Simulation summary

## Ta–O bond cleavage in TaO(OH)₂-OTaO(OH)₂ (a cluster model of Ta₂O₅) by OH⁻ in aqueous solution, hydrolysis in 1 M etchant with 2 extra explicit solvent waters
LC-ωPBE-D3(BJ)/SMD//B3LYP-D4 results
remark: this method missed its lab check; includes the metal's uptake of water; the metal may hold too few waters; forms with a further bridge, which can be much lower, were left out
Gibbs energy change ΔG for forming the prereaction complex from the separated reactants at 25 °C: -119.8 kJ mol⁻¹
free energy of the product complex with respect to the isolated reactants at 25 °C: -71.9 kJ mol⁻¹

## acetic acid attack in water that cleaves the Si–O bond of a Si(OSiH₃)₂F-OSiH₃ cluster used to model SiO₂, with 3 extra explicit water molecules and 1 M etchant, via an associative route
ωB97M-V/SMD//B3LYP-D4 results
remark: this method missed its lab check
Gibbs energy change ΔG for forming the prereaction complex from the separated reactants at 25 °C: 24.8 kJ mol⁻¹
Gibbs free energy of the first transition state (Si-O bond formation) relative to the separated reactants at 25 °C: 56.4 kJ mol⁻¹
ΔG_IM relative to the sum of the isolated reactants (adduct intermediate, T = 25 °C): 53.9 kJ mol⁻¹
G(TS2) − G(separated reactants) for Si–O bond breaking with H transfer at 25 °C: 75.9 kJ mol⁻¹
free energy of the product complex with respect to the isolated reactants at 25 °C: 60.9 kJ mol⁻¹

## aqueous Si-N acid hydrolysis of Si(NH₂)₃-NH₂ (SiN cluster model) with H₃O⁺, 1 extra explicit H2O, 1 M etchant, associative mechanism
LC-ωPBE-D3(BJ)/SMD//B3LYP-D4 results
remark: this method missed its lab check; with so few waters the separated reactants lie too high, so the etchant seems too reactive
Gibbs energy change ΔG for forming the prereaction complex from the separated reactants at 25 °C: -53.8 kJ mol⁻¹
Gibbs free energy of the first transition state (Si-O bond formation) relative to the separated reactants at 25 °C: -26.4 kJ mol⁻¹
G(first intermediate, adduct) − G(separated reactants) at 25 °C: -34.7 kJ mol⁻¹
G_rel of the 2nd TS (2 H transfers, T = 25 °C, zero at isolated reactants): -27.6 kJ mol⁻¹
Gibbs free energy of the second intermediate (adduct) relative to the separated reactants at 25 °C: -119.2 kJ mol⁻¹
free energy of the third transition state (Si-N bond breaking) with respect to the isolated reactants at 25 °C: -80.8 kJ mol⁻¹

## the aqueous cleavage of the Si-N bond of SiF3-NHSiH3 (a cluster model of silicon nitride) by OH⁻, 1 further explicit water, etchant at 1 mol/L, associative path
ωB97M-V/C-PCM//B3LYP-D4 results
remark: this method missed its lab check; with so few waters the separated reactants lie too high, so the etchant seems too reactive
Gibbs energy change ΔG for forming the prereaction complex from the separated reactants at 25 °C: -39.9 kJ mol⁻¹
G_rel of the 1st TS (Si–O formation with 2-fold H transfer, 25 °C, separated reactants as reference): 5.0 kJ mol⁻¹
ΔG_IM relative to the sum of the isolated reactants (adduct intermediate, T = 25 °C): -125.2 kJ mol⁻¹
G_rel of the second TS (Si–N bond rupture with 2 H transfers, 25 °C, isolated reactants = 0): -45.7 kJ mol⁻¹
free energy of the product complex with respect to the isolated reactants at 25 °C: -138.5 kJ mol⁻¹